1. [SeO4]²⁻(aq), tetrahedral, singlet: B3LYP-D4/C-PCM with 12 explicit outer waters ⟨r(Se–O_oxo)⟩ 1.662 Å, mean number of solute–H···OH₂ hydrogen bonds to the outer waters 0.0, mean number of H-bonds accepted by the solute from the outer waters 9
2. [SeO2(OH)]⁻(aq), trigonal pyramidal, singlet: B3LYP-D4/C-PCM with 12 explicit outer waters ⟨r(Se–O_oxo)⟩ 1.684 Å, average selenium–hydroxide bond distance 1.835 Å, mean number of solute–H···OH₂ hydrogen bonds to the outer waters 1, mean number of H-bonds accepted by the solute from the outer waters 6.3